{"compound": "RbK2(TeO3)F", "space_group": "Cm", "system": "gap: HSE06, wavelength: 532, thickness: 500", "method": "r2SCAN with independent particles and HSE06's gap, at 532 nm", "refractive index at 532 nm": 1.69, "birefringence at 532 nm": 0.096}